Formula & Space group & System & Functional & Remark & Result \\
\hline
amorphous SiO$_2$ with a monoclinic HfO$_2$(001) overlayer & - & O vacancy with added 2 H (charge 0; 0.3 Å into the amorphous SiO2 from the interface; nearest its centre are O at 1.8 Å, H at 2.0 Å and O at 2.2 Å) in a stack & PBEsol on HSE06 geometries & atoms' shifts narrowly missed their lab check; one small model of the interface; atoms move off their sites & initial-state O 1s BE with the defect minus that without it, for one atom 1.8 Å from the defect center 0.18 eV; change in O 1s binding energy on introducing the defect (initial-state model, single atom, lower in value of 2 kinds of site 2.2 Å from the defect centre) -2.03 eV; initial-state O 1s BE shift due to the defect for the atom with the higher of 2 distinct values 2.2 Å from its center -0.03 eV; initial-state O 1s BE with the defect minus that without it, for one atom 2.4 Å from the defect center -0.09 eV; change in Si 2p binding energy on introducing the defect (initial-state model, single atom, lower in value of 2 kinds of site 2.5 Å from the defect centre) -0.51 eV; initial-state Si 2p BE shift due to the defect for the atom with the higher of 2 distinct values 2.5 Å from its center -0.04 eV \\
surface step H$_2$O* + I* → HI* + OH* on the (111) face of molybdenum & - & - & non-spin-polarized r2SCAN+rVV10//rev-vdW-DF2 & the same calculation in rev-vdW-DF2 missed its lab check; these minima needn't be the lowest & forward barrier height from the neighbouring reactant-side minimum to the transition state 1.727 eV; reverse E$_a$ from the product-side minimum next to the TS 0.043 eV \\
isolated neutral Ca–Au atom pair & - & lowest state found, φ defined by V(r) = (Z_1Z_2e²/4πε_0r)φ(r) & scalar-relativistic r2SCAN & not checked against measurements & screening function at an interatomic distance of 0.7 Å 0.0214; screening function at an interatomic distance of 0.8 Å 0.0144; screening function at an interatomic distance of 0.9 Å 0.00985; screening function at an interatomic distance of 1 Å 0.00685; screening function at an interatomic distance of 1.1 Å 0.00481; screening function at an interatomic distance of 1.2 Å 0.00337 \\
germanium (100) surface, initially bare with p(2×2) buckled dimers, with 3.1 × 10¹⁴ Cl atoms/cm² adsorbed & - & removal of one surface atom as GeCl2(g), simulation cell with a 1.28 nm² cross-section parallel to the surface & RPBE//r2SCAN+rVV10 & not checked against measurements; an upper bound & E$_{removal}$ (easiest site found, any ligands from the surface) 2.06 eV \\
IrAl & Pm-3m & free-standing 1.82 nm thick (111) film, 21 atomic layers, both faces Al-terminated & RPBE on rescaled r2SCAN geometries & this method missed its lab check on elements' work functions & work function 4.59 eV \\
amorphous In-Ga-Zn-O (In:Ga:Zn = 4:2:3) & - & O atom (bonded to 1 In, 1 Ga and 1 Zn at 1.84 to 2.13 Å), defect-free quenched configuration #3 & LAK on r2SCAN geometries & such values missed their lab check; a learned potential made the glass & C_Q (e²qQ/h) of ¹⁷O 4.08 MHz \\
wurtzite ZnO with Li on 25% of the cation sites and Al on 25% of the cation sites & - & stress-free, one quasi-random Zn24Li12Al12O48 cell & DFT-r2SCAN & not checked against measurements & longitudinal acoustic velocity along c (open circuit) 6.78 km/s \\
ZrO$_2$:Y,Nb (3.12 and 3.12 cat%, respectively) in the monoclinic P21/c phase & - & fully relaxed, single Zr$_{30}$YNbO$_{64}$ SQS & r2SCAN+rVV10 & - & average Bader charge of Y 2.24 e; average Bader charge of Zr 2.68 e; average Bader charge of Nb 2.88 e; average Bader charge of O -1.34 e \\